DFT results

tetragonal Sm2BiO2 (102) surface [I4/mmm, #139] by r2SCAN+rVV10 -> E_surf 1.02 J m-2
ScRh2Sn2 [Pmmn], (100) surface by r²SCAN -> E_surf 1.28 J m-2
rhombohedral RaSr7Al12O24Se2 (01-12) surface [R3m, #160] by r²SCAN (remark: may be polar) -> E_surf 1.22 J m-2
A15 Nb3Sn (111) surface by r2SCAN+rVV10 -> E_surf 2.35 J m-2
orthorhombic CaThMn4Ge4 (201) surface [Cmmm, #65] by r²SCAN -> E_surf 1.18 J m-2
Bi12In3TiO28 [P1], (010) surface by r²SCAN -> E_surf 0.63 J m-2
trigonal Ta4Nb2W3 (11-20) surface [P-3m1, #164] by r²SCAN -> E_surf 2.75 J m-2
hexagonal Tb(OH)3 (10-10) surface by r²SCAN -> E_surf 0.39 J m-2
triclinic Ga11WSe30 (-121) surface [P1, #1] by r2SCAN+rVV10 (remark: may be polar) -> E_surf 0.23 J m-2
orthorhombic ZrPdAs (021) surface [Pmmn, #59] by r²SCAN -> E_surf 1.43 J m-2
orthorhombic Ti12SnSb3 (111) surface [Pmmm, #47] by r²SCAN -> E_surf 1.68 J m-2
rhombohedral Y2Ti2Co15 (01-12) surface [R-3m, #166] by r²SCAN -> E_surf 2.12 J m-2
tetragonal Be2PbSnP4 (001) surface [I-4, #82] by r²SCAN (remark: may be polar) -> E_surf 0.99 J m-2
V5CAs3 [P63/mcm], (0001) surface by r²SCAN -> E_surf 1.14 J m-2
tetragonal CuAu8 (211) surface [I4/mmm, #139] by r²SCAN -> E_surf 1.05 J m-2
tetragonal MgHfN2 (100) surface [I4_1/amd, #141] by r²SCAN -> E_surf 1.39 J m-2
tetragonal Ca15MgGe16N32 (101) surface [I-4, #82] by r²SCAN (remark: perhaps lowered by a distortion) -> E_surf 1.68 J m-2
cubic TaMn3 (221) surface [Fm-3m, #225] by r²SCAN -> E_surf 2.14 J m-2
tetragonal Zr2Be2In (221) surface [P4/mbm, #127] by r²SCAN -> E_surf 2.10 J m-2
orthorhombic Ca2AuZn5 (150) surface [Cmcm, #63] by r²SCAN -> E_surf 0.88 J m-2
LaCu4Si2 [Cmmm], (151) surface by r²SCAN -> E_surf 1.37 J m-2
NiPtO2 [R-3m], (11-20) surface by r²SCAN -> E_surf 1.35 J m-2
rhombohedral Sc3Ni2 (21-31) surface [R-3, #148], nonmagnetic calculation by r²SCAN -> E_surf 1.39 J m-2
cubic TiNbTc2 (111) surface [Fm-3m, #225] by r2SCAN+rVV10 -> E_surf 3.48 J m-2
hexagonal Sc2GaTe (20-21) surface [P6_3/mmc, #194] by r2SCAN+rVV10 -> E_surf 0.69 J m-2
tetragonal CuAlSnSe4 (110) surface [I-4, #82] by r2SCAN+rVV10 -> E_surf 0.69 J m-2
rhombohedral MgAg6Zn6 (3-1-21) surface [R-3, #148] by r²SCAN -> E_surf 0.97 J m-2
rhombohedral Cd4ZnSe5 (11-20) surface [R3m, #160] by r²SCAN -> E_surf 0.34 J m-2
tetragonal Ga2SiS (101) surface [I-42d, #122] by r2SCAN+rVV10 -> E_surf 0.95 J m-2
monoclinic Ba2GeAs2 (11-1) surface [P2_1/c, #14] by r²SCAN -> E_surf 0.48 J m-2
Ba3Si4P6 [P21/m], (10-1) surface by r²SCAN -> E_surf 0.59 J m-2
monoclinic Ca4Hf4O11 (100) surface [Pm, #6] by r²SCAN -> E_surf 1.37 J m-2